ωB97M-V//r²SCAN+rVV10 predicts that the reaction O-H* + SiMe3(NMe2) → O-SiMe3* + HNMe2 (first ligand exchange) on Si0.5Ge0.5(100), with OH on each dimer's Si and H on its Ge, on alternate sides of the row (1.22 nm² cell) (remark: r2SCAN+rVV10 missed its lab check on barriers; one random arrangement of the alloy) has a forward reaction barrier from the adsorbed state of 0.42 eV, a transition-state energy relative to the separated reactants of -0.37 eV and a reverse activation energy from the adsorbed products of 1.01 eV.
ωB97M-V//r²SCAN+rVV10 gives the reaction C4H4N* + H2 → pyrrole + H* at a full inhibitor layer of pyrrole (bound by pyrrole + OH* → C4H4N* + H2O; 2.7 per nm²) on a-Al2O3 (7.2 OH/nm²) (1.11 nm² cell) (remark: r2SCAN+rVV10 missed its lab check on layers' densities and losses; a higher saddle may lie on the way; one patch of a glass that a learned potential made; the slab has a lower form) a transition-state energy relative to the adsorbed state of 1.83 eV and a transition-state energy relative to the separated reactants of 1.69 eV.
HSE06-D3(BJ)//r²SCAN+rVV10 gives the etch step *Ga + *OH + HF(g) → *Ga-F + H2O(g) (HF turning OH into H2O, with its F going to Ga) on a-InGaZnO4 with 6.9 OH/nm² (1.16 nm² cell) (remark: not checked against measurements; one patch of a glass that a learned potential made; the barrier may be largely the molecule's release from another site; the surface is metastable, as it has a lower form) an intrinsic barrier from the adsorbed state of 0.27 eV, a transition-state energy relative to the separated reactants of -0.49 eV, a reverse activation energy from the adsorbed products of 0.47 eV and an overall energy barrier, desorption included (largest energy rise from any state to any later state) of 0.63 eV.
HSE06-D3(BJ)//r²SCAN+rVV10 predicts that the reaction Ge2H6(g) → Ge2H5* + H* (dissociative adsorption) at neighbouring atoms of two dimers in one row (bare Si and bare Si) on clean Si(001)-2×1 (2.36 nm² cell) (remark: r2SCAN+rVV10 missed its lab check on barriers) has a forward reaction barrier from the adsorbed state of 0.29 eV, a transition-state energy relative to the separated reactants of -0.63 eV, a ΔE‡_rev of 1.91 eV and an overall energy barrier (largest rise from any state to a later one) of 0.29 eV.
HSE06-D3(BJ)//r²SCAN+rVV10 gives the etch step (*O)3Si(OH) + SF4(g) → (*O)3SiF + SF3(OH)(g) (SF4 replacing OH) on OH-covered SiO2 (101) surface (α-cristobalite model) with 4.9 (Si-O)3Si-OH groups per nm² (1.63 nm² cell) (remark: r2SCAN+rVV10 missed its lab check on barriers) an intrinsic barrier from the adsorbed state of 1.04 eV, a transition-state energy relative to the separated reactants of 0.60 eV, a reverse activation energy from the adsorbed products of 1.11 eV and an overall energy barrier, desorption included (largest energy rise from any state to any later state) of 1.04 eV.
ωB97M-V//r²SCAN+rVV10 predicts that the ligand transfer O* + COF2 → O-COF* + F*, which hands F to a top Hf atom (originally bonded to 5 O) on clean a-HfO2 (1.19 nm² cell) (remark: not checked against measurements; one patch of a glass that a learned potential made) has an intrinsic barrier from the adsorbed state of 0.04 eV, a transition-state energy relative to the separated reactants of -2.20 eV and an activation barrier in the reverse direction of 1.11 eV.
RPBE//r²SCAN+rVV10 gives the reaction HfCl4 → HfCl3* + Cl* on bare Ru(0001) (1.01 nm² cell) (remark: r2SCAN+rVV10 missed its lab check on barriers; the saddle may be that of another motion) a transition-state energy relative to the adsorbed state of 0.16 eV and a transition-state energy relative to the separated reactants of -0.45 eV.
ωB97M-V//r²SCAN+rVV10 with a CCSD(T) cluster correction gives the reaction CH3* + H* → CH2* + H2(g) (elimination from an adsorbed fragment; the group's H leaves with the other site's H, and its C atom bonds to that site) at two neighbouring atoms of a step's edge (Si-CH3 and Si-H) on H-covered 4H-SiC(000-1) with bilayer steps, apart from the reacting sites (2.62 nm² cell) (remark: not checked against measurements) an activation energy of 4.22 eV and a reverse activation energy from the adsorbed products of 1.47 eV.
HSE06-D3(BJ)//r²SCAN+rVV10 with a ωB97M-V cluster correction predicts that the reaction GeH4(g) → GeH3* + H* (dissociative adsorption) at the two atoms of one dimer (bare Ge and bare Ge) on otherwise H-covered Ge(001) with a (2×1) reconstruction (2.56 nm² cell) (remark: r2SCAN+rVV10 missed its lab check on barriers) has a forward reaction barrier from the adsorbed state of 0.84 eV, a transition-state energy relative to the separated reactants of 0.40 eV, a ΔE‡_rev of 2.34 eV and an overall energy barrier (largest rise from any state to a later one) of 0.84 eV.
HSE06-D3(BJ)//r²SCAN+rVV10 gives the reaction C6H6N* + H2O → aniline + OH* at a full inhibitor layer of aniline (bound by aniline + OH* → C6H6N* + H2O; 3.9 per nm²) on amorphous Ta2O5 with 4.7 OH per nm² (1.27 nm² cell) (remark: r2SCAN+rVV10 missed its lab check on layers' densities and losses; one patch of a glass that a learned potential made; the slab has a lower form) a transition-state energy relative to the adsorbed state of 0.58 eV, a transition-state energy relative to the separated reactants of -0.20 eV, a reaction energy to the adsorbed products, relative to the separated reactants of -1.22 eV, an energy of the separated products relative to the separated reactants of 0.24 eV and a desorption energy of the gaseous by-product of 1.45 eV.
r²SCAN+rVV10 predicts that the reaction [C6H5N]H* + Ru(EtCp)(dmpd) → [C6H5N]Ru(EtCp)* + Hdmpd (Ru(EtCp)(dmpd) = (2,4-dimethylpentadienyl)(ethylcyclopentadienyl)ruthenium) at a full inhibitor layer of aniline (bound by aniline → C6H6N* + ½ H2; 4.5 per nm²), less one molecule per cell, on clean TiN(100) surface (1.78 nm² cell) (remark: not checked against measurements; from a constrained structure, not a true saddle; its electronic state is in doubt) has a transition-state energy relative to the adsorbed state of 4.93 eV.
rev-vdW-DF2//r²SCAN+rVV10 predicts that the reaction SiMe3(NMe2) → C5H14NSi* + H* (by C-H scission; SiMe3(NMe2) = (dimethylamino)trimethylsilane) on clean cobalt (0001) surface (0.84 nm² cell) (remark: r2SCAN+rVV10 missed its lab check on barriers) has a transition-state energy relative to the adsorbed state of 0.56 eV and a transition-state energy relative to the separated reactants of -0.29 eV.
RPBE//r²SCAN+rVV10 gives the reaction N-GaMe2* + H → N-GaMe* + CH4 (ligand's removal by a hydrogen atom; following N-H* + GaMe3 → N-GaMe2* + CH4; the grafted Ga is bonded to one N and one NH2 of the surface) on GaN(10-10), with one NH2 on each top Ga and one H on each top N (0.99 nm² cell) (remark: not checked against measurements; a higher saddle may lie on the way; a lower path may exist; the saddle covers only part of the step; the saddle may be that of another motion) a forward reaction barrier from the adsorbed state of 1.01 eV, a transition-state energy relative to the separated reactants of 0.75 eV, a reverse activation energy from the adsorbed products of 2.63 eV and an overall activation energy, largest rise from any state to a later one, with desorption included of 1.01 eV.
rev-vdW-DF2//r²SCAN+rVV10 predicts that the reaction SiMe3(NMe2) → C5H14NSi* + H* (by C-H scission; SiMe3(NMe2) = (dimethylamino)trimethylsilane) on bare NiSi(010), in the setting Pnma, whose b is the shortest axis (1.13 nm² cell) (remark: r2SCAN+rVV10 missed its lab check on barriers; the slab has a lower form) has a transition-state energy relative to the adsorbed state of 1.06 eV and a transition-state energy relative to the separated reactants of -0.23 eV.
r²SCAN+rVV10 gives the etch step O3(g) → O (on 3 Mo) + O2 (near the surface, with no covalent bond to it) (O3 breaking its O-O bond) on monolayer MoS2, with one top S in 16 missing (1.40 nm² cell) (remark: not checked against measurements; a spin crossing wasn't calculated; no saddle was found) an activation energy from the initial state of 0.00 eV.
optB88-vdW//r²SCAN+rVV10 predicts that the reaction AlMe3 → C3H8Al* + H* (by C-H scission; AlMe3 = trimethylaluminium) on bare W(110) (1.13 nm² cell) (remark: r2SCAN+rVV10 missed its lab check on barriers; a lower path may exist) has a transition-state energy relative to the adsorbed state of 0.49 eV and a transition-state energy relative to the separated reactants of -1.22 eV.
optB88-vdW//r²SCAN+rVV10 predicts that the reaction C4H7O2* + H* → nPrCOOH at a full inhibitor layer of butanoic acid (bound by nPrCOOH + NH2* → C4H7O2* + NH3; 4.3 per nm²) on amorphous Si3N4, surface groups: 4.3 NH2/nm² + 4.3 NH/nm² (1.16 nm² cell) (remark: r2SCAN+rVV10 missed its lab check on layers' densities and losses; a higher saddle may lie on the way; its edge-sharing tetrahedra may be unusually reactive; one patch of a glass that a learned potential made; the slab has a lower form) has an activation barrier of 2.67 eV.
rev-vdW-DF2//r²SCAN+rVV10 gives the reaction Ru(dmbd)(CO)3 → C9H9O3Ru* + H* (dissociative adsorption; dmbd = 2,3-dimethylbutadiene) on adsorbate-free Pt(111) (1.07 nm² cell) (remark: r2SCAN+rVV10 missed its lab check on barriers; a higher saddle may lie on the way; its electronic state is in doubt) a forward reaction barrier from the adsorbed state of 1.11 eV, a transition-state energy relative to the separated reactants of -1.16 eV, a ΔE‡_rev of 0.94 eV and an overall energy barrier (largest rise from any state to a later one) of 1.11 eV.
r²SCAN+rVV10 predicts that the reaction H* + H* → H2(g) (recombinative desorption) at two bonded surface atoms (Ga-H and As-H) on otherwise clean GaAs(110) surface (1.35 nm² cell) (remark: this method missed its lab check on barriers; a higher saddle may lie on the way) has an activation energy of 1.38 eV and a reverse activation energy from the adsorbed products of 1.29 eV.
optB88-vdW//r²SCAN+rVV10 gives the reaction HfCpCl3 → Hf(C5H5)Cl2* + Cl* (HfCpCl3 = trichloro(cyclopentadienyl)hafnium) on OH-terminated a-WO3 (4.1 OH/nm²) as a model for tungsten native oxide (1.46 nm² cell) (remark: r2SCAN+rVV10 missed its lab check on barriers; one patch of a glass that a learned potential made) a transition-state energy relative to the adsorbed state of 1.18 eV and a transition-state energy relative to the separated reactants of -0.11 eV.
RPBE//r²SCAN+rVV10 gives the reaction In (adatom) + Si (top layer) → In (top layer) + Si (adatom) (an adatom's exchange into the top layer) on clean Si(001)-2×1, strained by −3.0% in its plane (2.22 nm² cell) (remark: not checked against measurements) an activation energy of 1.41 eV, a ΔE‡_rev of 0.32 eV and an overall energy barrier (largest rise from any state to a later one) of 1.56 eV.
ωB97M-V//r²SCAN+rVV10 gives the ligand transfer O* + NbCl5 → O-NbCl4* + Cl*, which hands Cl to a top Zn atom (originally bonded to 3 O) on bare wurtzite ZnO(10-10) (1.34 nm² cell) (remark: not checked against measurements; a higher saddle may lie on the way) an intrinsic barrier from the adsorbed state of 0.16 eV, a transition-state energy relative to the separated reactants of -3.97 eV and an activation barrier in the reverse direction of 0.41 eV.
PBE0-D3(BJ) on r²SCAN+rVV10 geometries predicts that the reaction Si-C + NH3 → Si-NH2 + H-C of one molecule with one Si-C bond in amorphous SiOCN with 11% H (modelled as Si40O40N18C10H14) (at one 1.84 Å bond picked as typical, with the attacked Si bonded to 1 O and 3 C, and the leaving C to 2 H and 2 Si at angles of 105°, 109° and 114° to the bond) (remark: barely checked against measurements; the glass is a bond-switching model; other bonds change too; probably about 0.2 eV too low, to judge by coupled cluster on molecules; includes the molecule's move from another atom, where it may react more easily) has a transition-state energy above the molecule's lowest state beside the bond of 3.17 eV.
RPBE//r²SCAN+rVV10 predicts that the reaction SiMe3(NMe2) → C5H14NSi* + H* (by C-H scission; SiMe3(NMe2) = (dimethylamino)trimethylsilane) on bare Cu(110) (1.08 nm² cell) (remark: r2SCAN+rVV10 missed its lab check on barriers) has a transition-state energy relative to the adsorbed state of 1.29 eV and a transition-state energy relative to the separated reactants of 1.83 eV.